Simulation summary

1. tetragonal ordered ZnSe$_{0.2}$Te$_{0.8}$ (space group I$\bar{4}$m2, No. 119): MACE-MPA-0 (machine-learned potential) shear modulus (Hill average) 21.08 GPa, Young's modulus (Hill average) 55.07 GPa, elastic constant C11 81.15 GPa, elastic constant C12 22.33 GPa, elastic constant C13 38.88 GPa, elastic constant C33 63.69 GPa
2. L10 AuCu (space group P4/mmm), -1.5% biaxial strain in the (100) plane: rev-vdW-DF2 calculated band gap 0.00 eV
3. cubic IrAg$_7$ (space group Fm$\bar{3}$m, No. 225), pressure: 3 GPa: HLE17 calculated band gap 0.00 eV
4. tetragonal CsNa$_2$NbSe$_4$ (space group I$\bar{4}$2m, No. 121): HSE calculated smallest direct gap 2.601 eV, hole mass (harmonic mean over directions) 1.187 m_e
5. Sb2AsS2 (space group C2/m), +4.5% biaxial strain in the (100) plane: r2SCAN+D3(BJ) energy relative to the unstrained cell 22.88 meV/atom, mean in-plane stress, positive in tension 3.163 GPa
6. hexagonal UNi$_2$Al$_3$ (space group P6/mmm, No. 191): GGA-PBEsol (remark: not the ground state; without LO-TO splitting) highest zone-center phonon frequency 534 cm⁻¹
7. BeCd3Se2Te2 (space group Pmm2): GGA-PBEsol density 5.650 g/cm³, mean distance to the nearest neighbour 2.582 Å, lattice constant a 4.226 Å, lattice constant b 4.270 Å, lattice constant c 12.37 Å, mean distance from the Cd site to its 4 nearest neighbours 2.705 Å
8. YPt2Al (space group P63/mmc): HSE density of states within about 0.2 eV of the Fermi level 0.411 states/eV per atom, shear modulus (Hill average) 45.31 GPa, Young's modulus (Hill average) 122.3 GPa, elastic constant C11 200.5 GPa, elastic constant C12 134.9 GPa, elastic constant C13 92.54 GPa
9. PbBrCl (space group Cmmm): r²SCAN hole mass (harmonic mean over directions) 1.046 m_e
10. VPt2Ge (space group I4/mmm): GGA-PBEsol (remark: not the ground state) density 14.75 g/cm³, mean distance to the nearest neighbour 2.705 Å, lattice constant a 3.825 Å, lattice constant c 7.904 Å, mean distance from the Pt site to its 12 nearest neighbours 2.735 Å
11. orthorhombic Ba$_2$SnSTe$_2$Se (space group Immm, No. 71): PET-MAD-S 1.6 (machine-learned potential) (remark: without LO-TO splitting) highest zone-center phonon frequency 262 cm⁻¹
12. CdSn2O2Br2 (space group C2/m): DD-r2SCANH calculated smallest direct gap 3.384 eV
13. MgZnSnAl2 (space group I4mm): PET-OMAD-S (machine-learned potential) lowest optical phonon at the zone centre (negative if imaginary) 50.05 cm⁻¹
14. tetragonal MgSc$_3$Au$_2$ (space group P4/mmm, No. 123): PET-OMat-S (machine-learned potential) shear modulus (Hill average) 26.33 GPa, Young's modulus (Hill average) 70.04 GPa, elastic constant C11 98.80 GPa, elastic constant C12 69.95 GPa, elastic constant C13 60.41 GPa, elastic constant C33 67.23 GPa
15. hexagonal KBaMo$_6$Se$_6$ (space group P$\bar{6}$, No. 174): GGA-PBEsol formation energy -0.80 eV per atom
16. RuSi (space group Fm-3m): PET-OMat-S (machine-learned potential) energy relative to the P4/nmm structure 518.1 meV/atom